First-principles data

When trigonal hafnium molybdate (HfMo2O8) in P-3m1 is calculated with DFT-r2SCAN, the density is 4.54 g/cm³, the energy above competing phases is -9 meV/atom and the cohesive energy is 6.22 eV/atom.
When monoclinic CsSb5Te8 in C2/m is calculated with r2SCAN+rVV10, the density is 5.81 g/cm³, the energy above competing phases is 20 meV/atom and the cohesive energy is 2.74 eV/atom.
When LiAlP2Se6 in P312 is calculated with DFT-HSE06, the calculated band gap is 2.57 eV.
We ran DFT-r2SCAN on hexagonal LiCuO in P6_3/mmc and found that its density is 4.17 g/cm³ and its cohesive energy is 3.94 eV/atom.
We ran derived from a switching path (energies and Berry phases in r2SCAN) on rhombohedral ordered Na0.5Li0.5MgCl3 in R3 and found that its ideal switching field over the depolarising field P/ε0 is 6.59 % and its depth of the polar well as a share of the barrier is 100 %.
When lanarkite-type lead oxymolybdate is calculated with DFT-r2SCAN, the density-of-states mass of the electrons is 1.25 mₑ, the electron mass in the lightest direction is 0.69 mₑ, the electron mass in the heaviest direction is 1.78 mₑ, the electrons' distance to the next band at their edge is 0.33 eV, the density-of-states mass of the holes is 4.30 mₑ and the hole mass in the lightest direction is 1.37 mₑ.
When rhombohedral K2Th2P3F in R3m is calculated with DFT-r2SCAN, the formation energy is -1.70 eV per atom.
When cubic Cs6OSe2 in Fm-3m is calculated with r2SCAN+rVV10, the formation energy is -1.30 eV per atom.